formula & space group & case & theory & remark & result \\
\hline
(100) TaRhNiZn surface & I-4m2, no. 119 & 3.9 Å film & HSE06 hybrid DFT & - & work function Φ 4.60 eV \\
Ca5ZnO6 & C2/m, no. 12 & point defect Bi_{Zn}, 1 in 4 & HSE06 hybrid DFT & - & calculated widest gap in the density of states around E_F 3.868 eV; calculated E_LUMO − E_HOMO 0.000 eV \\
AuHS & Aem2, no. 39 & two-dimensional (2D) nanosheet, 2 layers & HSE12 & - & calculated smallest valence-to-conduction band gap at the same k-point 3.272 eV \\
Hf3TiC2N2 & C2/m, no. 12 & neutral point defect N_{i}, 48-atom cell, from the pure elements & HSE06 hybrid DFT & doubtful: it includes the strain energy of another functional's geometry & E_form 3.74 eV \\
Ag4In & I4/m, no. 87 & point defect Li_{Ag}, 6.25% Li & vdW-DF2 & doubtful & near-Fermi-level density of states (DOS, window half-width ≈ 0.4 eV) 0.300 states/eV per atom \\
PtPd2Au & C2/m, no. 12 & - & PET-OMat-S (machine-learned potential) & - & volume 16.0 Å³/atom \\
Zr2Pt2GaBi & I-42d, no. 122 & - & r2SCAN+rVV10 & - & calculated energy band gap 1.09 eV \\
Cs2UBr6 & Fm-3m, no. 225 & - & DFT (PBEsol) & - & formation energy -1.70 eV atom⁻¹ \\
(101) BeCu2I4 surface & I-42m, no. 121 & 21.0 Å film & r2SCAN+D4 & - & valence band maximum below the vacuum level 5.36 eV \\
AuIn2 & Fm-3m, no. 225 & point defect Ge_{Au}, 1 in 8 & HSE06 hybrid DFT & doubtful & energy of substitution 1.30 eV \\
Mg7In2Ga2 & C2/m & Tl substituting for In, 1 in 6 & DFT-LDA & - & near-Fermi-level density of states (DOS, window half-width ≈ 0.4 eV) 0.351 states/eV per atom \\
HfTa3V8 & P3m1, no. 156 & - & r2SCAN meta-GGA & - & lattice constant a 5.092 Å; unit cell dimension c 8.113 Å \\
InCu3Ga4O8 & Pmm2, no. 25 & neutral point defect V_{Cu} (site 2 of 3), 32-atom cell & DFT-LDA & - & calculated widest gap in the density of states around E_F 0.284 eV; calculated E_LUMO − E_HOMO 0.000 eV \\
BeMg2Te2Se & Cm, no. 8 & - & r2SCAN+D4 & - & conduction-band effective mass 0.26 mₑ \\
Rb2NbSeCl5 & I4mm, no. 107 & neutral point defect V_{Nb}, 36-atom cell & DFT (PBEsol) & - & net μ_spin per cell 0.999 Bohr magnetons; largest local spin magnetic moment μ_spin 0.358 Bohr magnetons \\
CaPt2Ga2 & I4/mmm & - & PET-OMat-S (machine-learned potential) & - & elastic stiffness constant C44 23.72 GPa; Poisson's ratio (Hill) 0.409; longitudinal wave speed c_L in a polycrystal 3.491 km/s; v_t (polycrystal) 1.373 km/s; Debye temperature from elastic constants 171.6 K \\